| Crystal | Symmetry | Theory | Result |
|---|---|---|---|
| rhombohedral TlCrS2 | R3m | r²SCAN | computed direct band gap 1.27 eV |
| monoclinic K2SiS3 | C2/m | HSE | computed direct band gap 3.88 eV |
| tetragonal CsSn2Cl5 | I4/mcm | HSE | computed direct band gap 3.93 eV |
| rhombohedral CaC2O5 | R-3c | HSE | computed direct band gap 7.60 eV |
| tetragonal KB5C | I4/mmm | r²SCAN | computed direct band gap 1.14 eV |
| monoclinic Ba2PI2 | C2/m | HSE | computed direct band gap 1.55 eV |
| monoclinic Cs5Zr2Br2F11 | C2/m | HSE | computed direct band gap 5.29 eV |
| rhombohedral Pb3S2I2 | R-3m | HSE | computed direct band gap 1.57 eV |
| Cs2P4O11 | C2 | r²SCAN | computed direct band gap 5.95 eV |
| rhombohedral AgSbCl6 | R-3 | HSE | computed direct band gap 2.22 eV |
| cubic Rb2SiI6 | Fm-3m | HSE | computed direct band gap 0.67 eV |
| rhombohedral NaLa2TaO6 | R3 | HSE | computed direct band gap 5.88 eV |
| hexagonal CsHgBr | P63/mmc | HSE | computed direct band gap 2.87 eV |
| trigonal SrGaGeH | P3m1 | HSE | computed direct band gap 1.32 eV |
| monoclinic CaNi(SeO3)2 | P21/c | r²SCAN+U | computed direct band gap 3.47 eV |
| monoclinic IrSiS | P21/c | HSE | computed direct band gap 1.97 eV |
| wolframite-type GaTaO4 | P2/c | r²SCAN | computed direct band gap 4.28 eV |
| monoclinic Eu(PF6)F | Cm | r²SCAN+rVV10 | computed direct band gap 0.86 eV |
| rhombohedral LiMn2AsO6 | R3 | r²SCAN+U | computed direct band gap 0.41 eV |
| rhombohedral Fr5I3BrCl | R3m | r²SCAN+rVV10 | computed direct band gap 4.22 eV |
| rhombohedral Ca2HgF6 | R-3m | HSE | computed direct band gap 4.59 eV |
| monoclinic CrRuF7 | P21 | r²SCAN+U | computed direct band gap 1.13 eV |
| CsTlCd2Br6 | Fm-3m | HSEsol | computed direct band gap 1.85 eV; bandgap calculated with spin–orbit coupling (SOC) 1.75 eV; mass per unit volume 5.39 g/cm³; signed distance to the hull of all other phases (positive above) 58 meV atom⁻¹ |
| monoclinic Bi2ICl | C2/m | HSE | computed direct band gap 1.30 eV |